crystal, system, functional, remark, result
the reaction CH2CH* → C2H2* + H* on Ru(10-15), -, optB88-vdW//rev-vdW-DF2, the same calculation in rev-vdW-DF2 missed its lab check, activation barrier relative to the adsorbed reactant 0.30 eV
reactant complex of the gas-phase oxidative addition Ir(acac)(CO) + NH3 → IrH(acac)(NH2)(CO), singlet; acac: acetylacetonate, r2SCAN-D4//ωB97X-D3(BJ), not checked against measurements, ΔH_298 with respect to the isolated reactants -198.6 kJ mol⁻¹
"electron-induced cleavage of a free W(C2H4)(CO)5 molecule into neutral W(C2H4)(CO)4, the CO⁺ fragment ion and 2 outgoing electrons", -, PBE0-D3(BJ)//ωB97X-D3(BJ), not checked against measurements, thermochemical threshold E_th(0 K) 15.65 eV
an isolated pair of neutral Ti and Xe atoms, "lowest electronic state found, spin-unrestricted", scalar-relativistic r2SCAN, -, number of excess majority-spin electrons at a distance of 1.4 Å 4; number of excess majority-spin electrons at a distance of 1.5 Å 4; number of excess majority-spin electrons at a distance of 1.8 Å 4; number of excess majority-spin electrons at a distance of 2 Å 4; number of excess majority-spin electrons at a distance of 2.2 Å 4; number of excess majority-spin electrons at a distance of 2.4 Å 4